DFT results

Task: estimate the PBEsol ΔSCF on r2SCAN+rVV10 geometries result for a surface O atom (bonded to 3 Hf, and to Ta of the adsorbate; 1.3 Å below the adsorbate-free surface's top heavy atom) beside the adsorbed product of the step O-H* + Ta(NtBu)(NEt2)3 → O-Ta(NtBu)(NEt2)2* + HNEt2 on hydroxylated monoclinic HfO2(-111), with 2.3 terminal OH and 2.3 bridging OH per nm² (coverage 0.76 per nm²) (remark: its lab check passed, but had no case like this; the product may have lower forms).
Answer: binding energy Eb of the oxygen 1s level with respect to the vacuum level of the surface without adsorbates (calibrated to one measured line) 535.31 eV and O 1s binding energy shift relative to the substrate peak -0.03 eV

Task: estimate the HSE06 ΔSCF on r2SCAN+rVV10 geometries result for an O atom (in C4H10InO3; bonded to O and C) of the adsorbed product of the step O-InEt2* + O3 → O-InEt(OOOEt)* (earlier: InEt3 binds at O-H and loses Et as C2H6) on SiO2(101) (α-cristobalite, single SiOH: 4.9 nm⁻²) (coverage 0.61 per nm²) (remark: its lab check passed, but had no case like this; the product may have lower forms).
Answer: binding energy Eb of the oxygen 1s level with respect to the vacuum level of the surface without adsorbates (calibrated to one measured line) 539.45 eV and O 1s binding energy shift relative to the substrate peak 1.50 eV

Task: estimate the r2SCAN ΔSCF on r2SCAN+rVV10 geometries result for a surface O atom (bonded to Zr, and to Zr of the adsorbate; accepting an H bond from O; 0.4 Å above the adsorbate-free surface's top heavy atom) beside the adsorbed product of the step O-Zr(C5H5)(NMe2)2* → O-ZrH(C5H5)(NMe2)* + MeN=CH2 (earlier: ZrCp(NMe2)3 binds at O-H and loses NMe2 as HNMe2) on hydroxylated m-ZrO2(-111) at a bridging OH coverage of 4.5 nm⁻² (coverage 0.75 per nm²) (remark: its lab check passed, but had no case like this; the product may have lower forms).
Answer: binding energy Eb of the oxygen 1s level with respect to the vacuum level of the surface without adsorbates (calibrated to one measured line) 534.27 eV, O 1s binding energy shift relative to the substrate peak -0.39 eV, initial-state part of BE(O 1s) − BE(substrate O 1s) -0.30 eV and O 1s final-state shift vs. the substrate line -0.09 eV

Q: What does r2SCAN ΔSCF on r2SCAN+rVV10 geometries give for a surface O atom (bonded to H and 3 La; 0.2 Å below the adsorbate-free surface's top heavy atom) beside reacted SiHCl3 (split into Cl2HSi (on O) and Cl (on La)) on hydroxylated hexagonal La2O3(0001), with 10.0 OH per nm² (coverage 0.83 per nm²) (remark: its lab check passed, but had no case like this; one of several forms of this termination; the surface is metastable, as it has a lower form; other products may be lower; a little less sure, as it converged slowly)?
A: The binding energy Eb of the oxygen 1s level with respect to the vacuum level of the surface without adsorbates (calibrated to one measured line) is 534.05 eV.

Task: estimate the PBEsol ΔSCF on r2SCAN+rVV10 geometries result for a surface O atom (bonded to 2 Cu, and to Si of the adsorbate; 0.1 Å above the adsorbate-free surface's top heavy atom) beside reacted Si2H6 (split into SiH3 (on Cu and O) and SiH3 (on Cu)) on bare Cu2O(111) (coverage 0.81 per nm²) (remark: its lab check passed, but had no case like this; another termination may be more stable; the surface is metastable, as it has a lower form; includes a rearrangement of the slab; other products may be lower).
Answer: binding energy Eb of the oxygen 1s level with respect to the vacuum level of the surface without adsorbates (calibrated to one measured line) 536.39 eV and O 1s binding energy shift relative to the substrate peak 0.38 eV

Q: What does PBEsol ΔSCF on r2SCAN+rVV10 geometries give for an O atom (bonded to C, and to Ga of the surface; accepting an H bond from O) of intact adsorbed acetylacetone (enol) on bare In0.5Ga0.5As(110) (coverage 0.69 per nm²) (remark: its lab check passed, but had no case like this; the alloy is an ordered stand-in; less sure, as electrons probably drifted into a level that the hole pulls down)?
A: The binding energy Eb of the oxygen 1s level with respect to the vacuum level of the surface without adsorbates (calibrated to one measured line) is 537.41 eV.

Q: What does r2SCAN ΔSCF on r2SCAN+rVV10 geometries give for an O atom (in C2H3O2; bonded to C, and to Ti of the surface) of the adsorbed product of the step OH* + AcOH → OAc* + H2O on hydroxylated anatase TiO2(001), with 4.7 terminal OH per nm² (coverage 0.78 per nm²) (remark: the real surface's full reconstruction is left out; the product may have lower forms)?
A: The binding energy Eb of the oxygen 1s level with respect to the vacuum level of the surface without adsorbates (calibrated to one measured line) is 537.40 eV, the O 1s binding energy shift relative to the substrate peak is 1.75 eV, the initial-state part of BE(O 1s) − BE(substrate O 1s) is 0.54 eV and the O 1s final-state shift vs. the substrate line is 1.21 eV.

Task: estimate the r2SCAN ΔSCF on r2SCAN+rVV10 geometries result for a surface O atom (bonded to 2 H and Al; donating 2 H bonds to O; level with the adsorbate-free surface's top heavy atom) beside reacted H2S (split into SH (on Al) and H (on O)) on α-Al2O3 with a hydroxylated (1-102) facet carrying terminal OH at 4.1 nm⁻² and bridged OH at 4.1 nm⁻² (coverage 0.82 per nm²) (remark: its lab check passed, but had no case like this; other products may be lower).
Answer: binding energy Eb of the oxygen 1s level with respect to the vacuum level of the surface without adsorbates (calibrated to one measured line) 538.04 eV, O 1s binding energy shift relative to the substrate peak 2.22 eV, initial-state part of BE(O 1s) − BE(substrate O 1s) 1.26 eV and O 1s final-state shift vs. the substrate line 0.96 eV